Crystal & Case & Method & Remark & Net Ru growth per cycle (200 °C) [atoms/nm²] \\
\hline
Ru growth on Ru(0001) by thermal ALD with (2,3-dimethyl-1,3-butadiene)Ru(CO)$_{3}$, O$_{2}$ and NH$_{3}$ pulsed in that order & doses: 10 Pa for 2 s then 100 Pa for 10 s then 100 Pa for 10 s, with 5 s purges, dmbd: 2,3-dimethylbutadiene & a mean-field microkinetic model on r²SCAN+rVV10//rev-vdW-DF2 (worse than guessing on published processes) & this model missed its lab check; the model has no sink for the precursor's carbon, so any that stays limits growth; self-limited growth; may be a numerical spike & 1.4 \\